[harmonic transition-state theory on RPBE//rev-vdW-DF2] CoCl2* decomposition to CoCl* + Cl* over Al/Co-terminated CoAl(110) with 17.6 atoms/nm² of predeposited cobalt, supercell area of 0.91 nm² (remark: may include the slab's own magnetism; it may split as it lands; the barrier may be too high, as the path starts above the reactants' lowest state): log₁₀ of the forward rate constant k_f (s⁻¹) at 200 °C = 7.8, log₁₀ of the forward rate constant k_f (s⁻¹) at 300 °C = 8.6, log₁₀ of the forward rate constant k_f (s⁻¹) at 400 °C = 9.2
[harmonic transition-state theory on RPBE//rev-vdW-DF2] the reaction Mo(NH3)Cp2* → Mo(NH3)(Cp)* + (Cp)* on Mo/N-terminated β-Mo2N(001) (remark: an adsorbate's ring lies on the surface, and has nearly left its metal; the barrier may be far too high, as the path may not begin at the reactant's lowest pose; no saddle was found on the path): log₁₀ of the forward rate constant k_f (s⁻¹) at 200 °C = 13.0, log₁₀ of the forward rate constant k_f (s⁻¹) at 300 °C = 13.1, log₁₀ of the forward rate constant k_f (s⁻¹) at 400 °C = 13.1
[harmonic transition-state theory on r²SCAN+rVV10//rev-vdW-DF2] surface reaction Al(C2H5)3Cl* + RuCl3* ⟶ Al(C2H5)2Cl* + Ru(C2H5)Cl3* on the Al/Ru-terminated RuAl(110) slab (remark: the same calculation in rev-vdW-DF2 missed its lab check on barriers; a bond is so stretched that an adsorbate may be little more than its pieces; the barrier may be far too high, as the path may not begin at the reactant's lowest pose; no saddle, as the path falls straight to the products; the slab's lower magnetic state isn't used): log10 of the forward rate constant in s⁻¹ at 200 °C, per site at unit coverages = 8.5, log10 of the forward rate constant in s⁻¹ at 300 °C, per site at unit coverages = 9.1, log10 of the forward rate constant in s⁻¹ at 400 °C, per site at unit coverages = 9.5
[harmonic transition-state theory on optB88-vdW//rev-vdW-DF2] CH3CH2OH* → CH3CH2O* + H* on acac-precovered Ir(111) (3.1 acac/nm²), 1.61 nm² cell, acac: acetylacetonate (remark: the same calculation in rev-vdW-DF2 missed its lab check on clean surfaces' barriers; the layer has a lower arrangement that the search missed; the layer rearranges into a lower form than its reference; the search may have missed a lower arrangement of the layer): log₁₀ of the forward rate constant k_f (s⁻¹) at 200 °C = 6.8, log₁₀ of the forward rate constant k_f (s⁻¹) at 300 °C = 7.9, log₁₀ of the forward rate constant k_f (s⁻¹) at 400 °C = 8.7
[harmonic transition-state theory on optB88-vdW//rev-vdW-DF2] ε-TaN(10-11) surface reaction Ta(CH3)3(NH)Cl2(ad) + H(ad) → Ta(CH3)2(NH)Cl2(ad) + CH4(ad) (N termination) (remark: the same calculation in rev-vdW-DF2 missed its lab check on barriers; the path may rise further; a lower path, on which other bonds change too, may exist; only an estimate, as no saddle converged): log10 of the forward rate constant in s⁻¹ at 200 °C, per site at unit coverages = -4.6, log10 of the forward rate constant in s⁻¹ at 300 °C, per site at unit coverages = -1.3, log10 of the forward rate constant in s⁻¹ at 400 °C, per site at unit coverages = 1.0, log10 of the reverse rate constant in s⁻¹ at 300 °C, per site at unit coverages = -10.4
[harmonic transition-state theory on optB88-vdW//rev-vdW-DF2] reaction Si2Cl6* → SiCl2SiCl3* + Cl* on Si-terminated PtSi(011) (axes b < a < c) precovered with 3.8 PF3 per nm², supercell area of 1.58 nm² (remark: the same calculation in rev-vdW-DF2 missed its lab check on clean surfaces' barriers; the layer has a lower arrangement that the search missed; the surface itself rearranges; DFT didn't follow the whole path; may be too fast, as any rise to the separated fragments isn't counted): log₁₀ of the forward rate constant k_f (s⁻¹) at 200 °C = 3.7, log₁₀ of the forward rate constant k_f (s⁻¹) at 300 °C = 5.0, log₁₀ of the forward rate constant k_f (s⁻¹) at 400 °C = 5.9, log10 of the reactive uptake coefficient at 300 °C, excluding site blocking by the layer = -6.2
[harmonic transition-state theory on r²SCAN+rVV10//rev-vdW-DF2] the reaction CH3C(O)2CHC(CH3)O* → acac* + O* on Rh(100), acac: acetylacetonate (remark: the same calculation in rev-vdW-DF2 missed its lab check on barriers): log₁₀ of the forward rate constant k_f (s⁻¹) at 200 °C = 9.5, log₁₀ of the forward rate constant k_f (s⁻¹) at 300 °C = 10.1, log₁₀ of the forward rate constant k_f (s⁻¹) at 400 °C = 10.5, log10 of the reverse rate constant in s⁻¹ at 300 °C, per site at unit coverages = 3.6
[harmonic transition-state theory on r²SCAN+rVV10//rev-vdW-DF2] Ti(CH3CH(CH3)O)4(ads) → Ti(CH3CH(CH3)O)3(ads) + CH3CH(CH3)O(ads) on C54-TiSi2(111) (Si termination) precovered with 4.4 I atoms per nm², supercell area of 1.82 nm² (remark: the same calculation in rev-vdW-DF2 missed its lab check on clean surfaces' barriers; the surface itself rearranges; the layer rearranges into a higher form than its reference, and a lower one may exist; only an estimate, as no saddle converged; may be too fast, as any rise to the separated fragments isn't counted): log₁₀ of the forward rate constant k_f (s⁻¹) at 200 °C = -0.7, log₁₀ of the forward rate constant k_f (s⁻¹) at 300 °C = 1.0, log₁₀ of the forward rate constant k_f (s⁻¹) at 400 °C = 2.2
[harmonic transition-state theory on r²SCAN+rVV10//rev-vdW-DF2] dissociation of adsorbed TiO(CH3CH(CH3)O) into adsorbed TiO and adsorbed CH3CH(CH3)O on N/Ti-terminated TiN(100) (remark: the same calculation in rev-vdW-DF2 missed its lab check on barriers): log₁₀ of the forward rate constant k_f (s⁻¹) at 200 °C = -7.9, log₁₀ of the forward rate constant k_f (s⁻¹) at 300 °C = -4.3, log₁₀ of the forward rate constant k_f (s⁻¹) at 400 °C = -1.7, log10 of the reverse rate constant in s⁻¹ at 300 °C, per site at unit coverages = 8.7
[harmonic transition-state theory on optB88-vdW//rev-vdW-DF2] the reaction SiH2Cl2* → SiH2Cl* + Cl* on Si-terminated CoSi2(111) precovered with 2.7 Me-amd per nm², 1.49 nm² cell, Me-amd: N,N'-dimethylacetamidinate (remark: the same calculation in rev-vdW-DF2 missed its lab check on clean surfaces' barriers; the layer has a lower arrangement that the search missed; the barrier may be too low, as DFT didn't follow the whole path): log₁₀ of the forward rate constant k_f (s⁻¹) at 200 °C = 10.2, log₁₀ of the forward rate constant k_f (s⁻¹) at 300 °C = 10.5, log₁₀ of the forward rate constant k_f (s⁻¹) at 400 °C = 10.8
[harmonic transition-state theory on r²SCAN+rVV10//rev-vdW-DF2] the reaction SiHCl3* → SiHCl2* + Cl* on Si-terminated tetragonal MoSi2(112) precovered with 4.0 N(CH3)2 per nm², 1.24 nm² cell (remark: the same calculation in rev-vdW-DF2 missed its lab check on clean surfaces' barriers; the barrier may be too low, as DFT didn't follow the whole path): log₁₀ of the forward rate constant k_f (s⁻¹) at 200 °C = 1.2, log₁₀ of the forward rate constant k_f (s⁻¹) at 300 °C = 3.3, log₁₀ of the forward rate constant k_f (s⁻¹) at 400 °C = 4.8, log10 of the reverse rate constant in s⁻¹ at 300 °C, per site at unit coverages = 0.0, log10 of the reactive uptake coefficient at 300 °C, excluding site blocking by the layer = -10.1
[harmonic transition-state theory on optB88-vdW//rev-vdW-DF2] the reaction MoO2Br2* → MoO2Br* + Br* on Mo(110) precovered with 23.2 B per nm², 1.12 nm² cell (remark: the same calculation in rev-vdW-DF2 missed its lab check on clean surfaces' barriers; a ligand has nearly left the adsorbed molecule; the saddle has no imaginary mode on a rigid slab; may be too fast, as any rise to the separated fragments isn't counted): log₁₀ of the forward rate constant k_f (s⁻¹) at 200 °C = 11.6, log₁₀ of the forward rate constant k_f (s⁻¹) at 300 °C = 11.7, log₁₀ of the forward rate constant k_f (s⁻¹) at 400 °C = 11.8
[harmonic transition-state theory on optB88-vdW//rev-vdW-DF2] bond-breaking step CH3C(C)CH* → CH3CC* + CH* on the Al/Cu-terminated (101) slab of θ-CuAl2 (remark: the same calculation in rev-vdW-DF2 missed its lab check on barriers): log₁₀ of the forward rate constant k_f (s⁻¹) at 200 °C = -3.6, log₁₀ of the forward rate constant k_f (s⁻¹) at 300 °C = -0.7, log₁₀ of the forward rate constant k_f (s⁻¹) at 400 °C = 1.3, log10 of the reverse rate constant in s⁻¹ at 300 °C, per site at unit coverages = 7.2
[harmonic transition-state theory on rev-vdW-DF2] reaction Al(EtCp)I* → Al(EtCp)* + I* on Al-terminated Ni2Al3(10-11) (remark: this method missed its lab check on barriers): log₁₀ of the forward rate constant k_f (s⁻¹) at 200 °C = 11.5, log₁₀ of the forward rate constant k_f (s⁻¹) at 300 °C = 11.6, log₁₀ of the forward rate constant k_f (s⁻¹) at 400 °C = 11.7, log10 of the reverse rate constant in s⁻¹ at 300 °C, per site at unit coverages = 8.5
[harmonic transition-state theory on r²SCAN+rVV10//rev-vdW-DF2] the reaction SiH3N(CH3)2* → N(CH3)2* + SiH3* on Si/Ti-terminated Ti5Si3(0001) (remark: the same calculation in rev-vdW-DF2 missed its lab check on barriers; run without spin, with rev-vdW-DF2's change with spin added; the program warned about an electronic state; it probably has a faster way to split): log₁₀ of the forward rate constant k_f (s⁻¹) at 200 °C = 5.7, log₁₀ of the forward rate constant k_f (s⁻¹) at 300 °C = 7.0, log₁₀ of the forward rate constant k_f (s⁻¹) at 400 °C = 8.0, log10 of the reverse rate constant in s⁻¹ at 300 °C, per site at unit coverages = 2.1, log10 of the reactive sticking coefficient at 300 °C = 0.0
[harmonic transition-state theory on r²SCAN+rVV10//rev-vdW-DF2] the reaction SiCl2* → SiCl* + Cl* on Si-terminated Mo3Si(110) precovered with 14.8 Si per nm², 1.35 nm² cell (remark: the same calculation in rev-vdW-DF2 missed its lab check on clean surfaces' barriers; an adsorbed state may be short-lived; the layer has a lower arrangement that the search missed): log₁₀ of the forward rate constant k_f (s⁻¹) at 200 °C = 7.4, log₁₀ of the forward rate constant k_f (s⁻¹) at 300 °C = 8.2, log₁₀ of the forward rate constant k_f (s⁻¹) at 400 °C = 8.9